Computed values

The reaction Nb-O + H2O → Nb-OH + H-O of one molecule with one Nb-O bond in a-Nb2O5 (site selected as typical, Nb–O distance 2.05 Å, first shell of 7 O for the attacked Nb and 2 Nb for the leaving O, Nb–O–Nb = 110°) was studied in rev-vdW-DF2 on r2SCAN+rVV10 geometries (remark: barely checked against measurements; a learned potential made the glass; other bonds change too; probably about 0.2 eV too low, to judge by coupled cluster on molecules; the search is unsure in glasses with a metal; the attacked bond doesn't fully break), where its transition-state energy relative to the gas-phase molecule and pristine glass equals 0.77 eV.

aqueous [MoOF4(H2O)]⁻ (distorted octahedral, doublet) was studied in B3LYP-D4/C-PCM with no outer waters, where its O–H bond length for the most positively charged H equals 0.971 angstrom, its zero point energy EZP equals 91.5 kJ/mol and its number of atoms coordinated to Mo equals 6.

A C atom (bonded to 3 H and O) of intact adsorbed SiMe3(OMe) on bare NiAl(110) (coverage 1.08 per nm²) was studied in RPBE ΔSCF on r2SCAN+rVV10 geometries (remark: not checked against measurements; the hole is probably overscreened in this small cell), where its core-level C 1s binding-energy shift (relative to C bonded to 3 H and O in gaseous SiMe3(OMe), after adding the adsorbate-free surface's work function) equals -0.96 eV.

Within GGA-PBEsol, Si (space group No. 227) (uniaxial strain εzz, z ⊥ (110), εxx = εyy = εxy = 0) is found to have a true tensile stress at 18% strain of 20.1 GPa, a true tensile stress at 21% strain of 21.3 GPa, a true tensile stress at 24% strain of 21.9 GPa, a true tensile stress at 27% strain of 22.0 GPa, a true tensile stress at 30% strain of 21.9 GPa and a true tensile stress at 33% strain of 21.3 GPa.

A Ga atom (bonded to 4 O; 2.78 Å from the defect) at interstitial H (charge -1; as a hydroxyl; nearest metals Ga at 2.4 Å, Zn at 2.6 Å, In at 2.7 Å, Ga at 2.8 Å and In at 2.9 Å) in a-InGaZnO (In:Ga:Zn = 3:2:1) was studied in r²SCAN (remark: such values missed their lab check; a learned potential made the glass; it may ionize in a larger cell; metals trap two of the electrons, and in HSE06 such forms are almost never as stable as charge +1), where its ⁷¹Ga quadrupole coupling constant (C_Q) equals -16.9 MHz and its electric-field-gradient (EFG) asymmetry η equals 0.24.

gaseous FeMe2⁻ (quartet, anion of: dimethyliron) was studied in ωB97X-D3(BJ), where its Hirshfeld atomic charge of Fe equals -0.10 e, its stockholder (Hirshfeld) charge on each methyl ligand equals -0.45 e, its Hirshfeld spin population on the Fe atom equals 3.00 and its Hirshfeld ρs per Me ligand equals 0.

one Na atom on a free-standing graphene membrane with an O-substituted one-ring nanopore (6 C atoms missing, 6 rim atoms replaced by O) was studied in RPBE on r2SCAN+rVV10 geometries (remark: the same calculation in r2SCAN+rVV10 missed its lab check), where its −ΔE_ads at the most stable site, relative to the free atom equals 1.45 eV and its ΔE_min (ref. adatom on pristine sheet) equals -1.01 eV.

the In2Se3 monolayer (α-In2Se3 type) (subjected to -1% biaxial strain, after structural optimization of a polar input geometry, tetracoordinate metal beneath hexacoordinate metal) was studied in LDA (remark: not checked against measurements; another form is lower than the polar one), where its VB edge position relative to E_vac on the upper side equals -6.416 eV and its energy of the conduction band bottom with the top-side vacuum level set to zero equals -5.643 eV.

the O2 interstitial in amorphous Ga2O3 (void-adjacent site where it sits as triplet O2 in charge state 0, neither O bonded to a metal) was studied in DD-PBE0 (remark: a learned potential made the glass; not checked against measurements, and a related check on crystals missed; one site in one model), where its Ec − ε(0/2-) equals 1.56 eV, its Ec − ε(0/1-) equals 1.56 eV and its Ec − ε(1-/2-) equals 1.57 eV.

The reaction Si-O + H2O → Si-OH + H-O of one molecule with one Si-O bond in low-density amorphous SiO2 (search over bonds of this kind, lowest result) was studied in r2SCAN on r2SCAN+rVV10 geometries (remark: barely checked against measurements; the glass is a bond-switching model; probably about 0.2 eV too low, to judge by coupled cluster on molecules), where its transition-state energy relative to the gas-phase molecule and pristine glass equals 0.56 eV.

Within LAK on r2SCAN geometries, a Ga atom (bonded to 5 O; 2.67 Å from the defect) at interstitial H (charge -1; as H on metal; nearest metals In at 2.1 Å, In at 2.1 Å, Zn at 2.7 Å, Ga at 2.7 Å and In at 2.7 Å) in amorphous InGaZnO4 (remark: such values missed their lab check; a learned potential made the glass; usually not the lowest form at this charge) is found to have a ⁷¹Ga quadrupole coupling constant (C_Q) of 21.5 MHz.

Within HSE06 on r2SCAN geometries, an O atom (bonded to 4 Zn at 1.93 to 2.22 Å) in amorphous gallium zinc oxide with an atomic Ga:Zn ratio of 1:2 (pristine, quenched model 1) (remark: such values missed their lab check; a learned potential made the glass) is found to have a ¹⁷O C_Q of 3.42 MHz.

gaseous TaCl3(NEtMe)⁻ (anion of: trichloro(ethylmethylamido)tantalum) was studied in ωB97M-V//ωB97X-D3(BJ) (remark: a ground state's spin is unsure; spin-contaminated), where its ground-state multiplicity equals 1.

Sb substituting for Ta at the unstable stacking fault for 1/2[1-11] slip on (110) in Ta (space group No. 229) was studied in r²SCAN, where its Q_Bader(Sb), site nearest the fault plane equals -1.03 e, its nearest-neighbour distance of Sb at the site closest to the fault plane equals 2.878 angstrom, its Bader charge of Sb far from the fault equals -1.01 e, its nearest-neighbor distance of Sb far from the fault equals 2.93 angstrom and its V_rel (far from the fault) equals 2.7 Å3.

Within r2SCAN on r2SCAN+rVV10 geometries, the adsorbed product of the step O-H* + O-TiCl3* → (O)2TiCl2* + HCl (earlier: TiCl4 binds at O-H and loses Cl as HCl) on hydroxylated anatase TiO2(001), with 4.7 terminal OH per nm² (coverage 0.78 per nm²) (remark: the real surface's full reconstruction is left out; the product may have lower forms) is found to have an adsorption-induced vacuum level shift ΔE_vac (relative to the surface without adsorbate) of 0.25 eV.

the Σ27 (552)[1-10] symmetric tilt grain boundary in CsCl-type RuAl was studied in RPBE (remark: not checked against measurements), where its grain-boundary energy, γGB equals 1.524 J/m2.

Within r2SCAN+rVV10 on rescaled rev-vdW-DF2 geometries, outward diffusion of O at the Ru/Si-terminated CsCl-type RuSi(110) surface (1.4 O atoms/nm², from its most stable site 2.15 to 4.3 Å deep to that up to 2.15 Å deep) (remark: not checked against measurements) is found to have an overall classical barrier height (ZPE excluded) of 0.44 eV.

Within LDA, bilayer MoSSe with the S–S interface (Se–Mo–S/S–Mo–Se) and AbA BcB stacking (stacking order: bottom → top, anions: uppercase, applied field: D/ε0 out of plane, positive direction: up, geometry: fixed) (remark: not checked against measurements) is found to have a theoretical band gap under an applied electric field of 2 V/nm of 0.723 eV.

adsorbed CHNH2 on Co(0001) was studied in rev-vdW-DF2, where its q_ads (Bader) equals -0.32 e, its work function shift on adsorption at 1 adsorbate per 0.85 nm² equals -1.02 eV and its largest harmonic frequency of the adsorbed species equals 3454 1/cm.

Within TASK, an O vacancy near the interface of HfO2/SiO2 on Si0.75Ge0.25(001) strained to Si (0.1 Å into the amorphous SiO2 from interface 1, the upper (001) face of Si0.75Ge0.25 against SiO2) (remark: one site in one model; shallow levels aren't counted) is found to have a thermodynamically stable charge state for all Fermi levels in the Si0.75Ge0.25 gap of 0.00 e.

Within r²SCAN, an In atom (bonded to 4 O at 2.04 to 2.21 Å) in amorphous indium zinc oxide with an atomic In:Zn ratio of 1:1 (pristine, quenched model 1) (remark: such values missed their lab check, which had only other elements; a learned potential made the glass) is found to have a ¹¹⁵In C_Q of -305 MHz and an electric-field-gradient (EFG) asymmetry η of 0.78.

oxygen vacancy in TiN(001)/monoclinic HfO2(010)/TiN(001) capacitor stack with 3.7 nm⁻² of additional oxygen (3-fold Hf-coordinated site in m-HfO2, 6.7 Å from the electrode's outermost plane at interface 2, 9.4×10¹³ cm⁻²) was studied in r²SCAN (remark: one site in one model), where its defect charge state with EF aligned to the electrode Fermi level equals 2 e, its number of electrons transferred from the defect to the electrode (Bader) equals 1.08 and its shortest Hf–Hf interatomic distance across the vacancy equals 3.68 angstrom.

the gas-phase dissociative electron attachment e⁻ + PhCN → C7H4N⁻ (SMILES N#Cc1[c]cccc1) + H (parent molecule: benzonitrile) was studied in PBE0-D3(BJ)//ωB97X-D3(BJ) (remark: not checked against measurements), where its reaction threshold energy from thermochemistry at 0 K equals 2.94 eV.

Within rev-vdW-DF2//r2SCAN+rVV10, ClF3 on hydroxylated m-HfO2(-111) (2.3 terminal OH, 2.3 bridging OH, 2.3 H2O per nm²) (non-dissociative adsorption, θ = 0.76 nm⁻²) (remark: not checked against measurements; partly dissociated, with a bond stretched by over 18%) is found to have a ΔE_ads (negative means binding) of -1.63 eV.